Q: What does HSE06 give for a (11$\bar{2}$0)-oriented surface of Ru$_2$Ir$_2$CuAl$_3$ (No. 166) (d$_{slab}$ = 8.4 Å) (remark: doubtful: it includes the strain energy of another functional's geometry)?
A: The surface formation energy is 2.4 J/m^2.